DFT results

HSE06 hybrid DFT predicts that a bismuth-vacancy complex in germanium (Ge) (at the measured lattice, charge -2, spin 1/2, about Cs symmetry, nucleus: Ge with 4 Ge at 2.45 to 2.46 Å, 4.24 Å from the atom with the most spin, mean of 2 alike) (remark: probably depends on the cell's size; sensitive to the k-mesh; the isotropic part lacks core polarization) has a principal HFCC A(⁷³Ge), smallest in magnitude of -2.12 MHz, an intermediate-magnitude principal value of the ⁷³Ge hyperfine tensor of -2.21 MHz and a germanium-73 hyperfine interaction along the principal axis of strongest coupling of -5.52 MHz.

HSE06 hybrid DFT gives a pair made of silicon-site gallium and a silicon-site vacancy in zincblende SiGe (an ordered alloy, charge 0, spin 1/2, about C1 symmetry, nucleus: Ge with 3 Si at 2.40 to 2.41 Å, with the most spin) (remark: the isotropic part lacks core polarization) a principal HFCC A(⁷³Ge), smallest in magnitude of -120 MHz, an intermediate-magnitude principal value of the ⁷³Ge hyperfine tensor of -121 MHz and a germanium-73 hyperfine interaction along the principal axis of strongest coupling of -180 MHz.